rhombohedral Mg7 O8 Zn1 [R-3m] | DFT (r2SCAN) | calculated VBM–CBM gap 4.33 eV
rhombohedral Ca2 Ir1 O6 Zn1 [R3] | DFT (PBEsol) (remark: doubtful: the cells may be in different spin or electronic states, so their differences needn't come from the stated change) | calculated VBM–CBM gap 0.00 eV
CuAl2O4 spinel, uniaxially strained by +0.5% along [111] | PBEsol+DMFT | calculated VBM–CBM gap 4.50 eV
orthorhombic N3 Nb1 Sr3 [Cmcm], at the lattice parameters of Ca3NbN3 | TASK | calculated VBM–CBM gap 1.36 eV
orthorhombic Ag2 Ge1 Hg1 S4 [Pmn21], at the lattice parameters of Ag2HgGeSe4 | hybrid DFT (HSE06) | calculated VBM–CBM gap 1.18 eV
monoclinic C16H6S6 [C2/c], pressurized to 1 GPa | DD-r2SCANH | calculated VBM–CBM gap 2.46 eV
tetragonal As1 Ba2 Ca1 N1 [P4/mmm], at the lattice parameters of Sr2CaNAs | hybrid DFT (HSE06) | calculated VBM–CBM gap 0.00 eV
rhombohedral As2 Mg2 O8 Pb1 [R-3] | hybrid DFT (HSE06) | calculated VBM–CBM gap 5.17 eV